DFT results

1. InSb(110) (F-43m)/GeAsSe(001) (Pnna) heterojunction: r²SCAN+rVV10 with HSE06 band edges valence offset (film less substrate) 1.33 eV, conduction offset (film less substrate) -0.86 eV
2. TiAl3(112) (I4/mmm)/ZrO2(100) (P42/nmc) contact: r²SCAN+rVV10 with HSE06 band edges (remark: this method failed a lab check: a barrier's change between two metals on one substrate) electron barrier 1.17 eV, hole barrier 4.52 eV
3. I41/a BaWO4(001) on I-42m Cu2HgGeS4(001): r²SCAN+rVV10 work of separation 0.65 J/m², shortest distance across 2.23 Å, interface dipole -0.76 eV
4. LaPt2(111) (Fd-3m)/GaSe(0001) (P63/mmc) contact: r²SCAN+rVV10 with HSE06 band edges (remark: this method failed a lab check: a barrier's change between two metals on one substrate) electron barrier 1.50 eV, hole barrier 0.29 eV
5. PdSn4 on ZnS(110): r²SCAN with HSE06 band edges (remark: this method failed its lab check) electron barrier 1.29 eV, hole barrier 2.07 eV
6. NbGe2/6H-SiC(0001) Schottky junction: r²SCAN interface energy 2.39 J/m²
7. MgS/Al0.0625Ga0.9375As heterostructure, strained to Ge (110): HSE06 + spin-orbit coupling (remark: this method failed a lab check: barrier for electrons) electron barrier from the first layer into the second -0.474 eV
8. HfSi2/Si(001) Schottky junction, with Mo segregation: r²SCAN with HSE06 band edges (remark: this method failed its lab check) electron barrier 0.31 eV, hole barrier 0.80 eV